Crystal & Space group & Case & Functional & Remark & Result \\
\hline
C7 Nb2 Ta3 V2 & No. 160 & substitutional oxygen on the carbon site ($\mathrm{O_{C}}$) (site 3 of 7), with 14.3% oxygen & TM & - & density of states within about 0.4 eV of the Fermi level 0.476 states/eV per atom \\
Co2 Fe5 Ni1 Pd2 & No. 123 & substitutional chromium on the iron site (CrFe) (next to 4 Co, 4 Fe and 4 Pd), with 10% chromium & PBEsol & doubtful & density of states within about 0.4 eV of the Fermi level 0.917 states/eV per atom; spin polarisation near the Fermi level -48.55 %; net spin moment of the cell 29.56 μB; largest spin moment on one atom 2.797 μB \\
Al4 Ba1 Zn3 & No. 123 & - & LDA & doubtful & density of states within about 0.4 eV of the Fermi level 0.346 states/eV per atom \\
Al4 Mo1 & No. 8 & substitutional gallium on the aluminum site (GaAl) (site 6 of 7), 1 of 24 replaced & r2SCAN & - & density of states within about 0.4 eV of the Fermi level 0.337 states/eV per atom \\
Ca1 In1 La2 & No. 123 & neutral missing calcium atom (VCa), 32-atom host supercell & PBEsol & - & density of states within about 0.4 eV of the Fermi level 1.166 states/eV per atom \\
γ-TiAl & - & substitutional rhodium on the titanium site (RhTi), with 25% rhodium & rSCAN & - & density of states within about 0.4 eV of the Fermi level 0.731 states/eV per atom \\
Ag5Cu3 & P4/mmm & Li substituting for Ag (site 2 of 3), 1 in 20 & PBEsol & - & density of states within about 0.4 eV of the Fermi level 0.290 states/eV per atom \\
damiaoite (PtIn$_2$) & - & - & PBEsol & - & density of states within about 0.4 eV of the Fermi level 0.377 states/eV per atom \\
Cl2 Co1 O2 Sr2 & No. 139 & - & HSE06 & - & density of states within about 0.4 eV of the Fermi level 0.000 states/eV per atom; largest spin moment on one atom 2.637 μB \\
TaNb2MoS8 & P-6m2 & - & HSE06+D3(BJ) & - & density of states within about 0.4 eV of the Fermi level 0.184 states/eV per atom; spin polarisation near the Fermi level -64.41 %; largest spin moment on one atom 0.617 μB \\
CrCo2Ge & Fm-3m & neutral Ge vacancy, 32-atom cell & SCAN+rVV10 & - & density of states within about 0.4 eV of the Fermi level 0.595 states/eV per atom; spin polarisation near the Fermi level 66.65 %; net spin moment of the cell 28.07 μB; largest spin moment on one atom 2.180 μB \\
PdCuZn2 & P4/mmm & neutral Pd vacancy, 32-atom cell & r²SCAN+rVV10 & - & density of states within about 0.4 eV of the Fermi level 0.301 states/eV per atom \\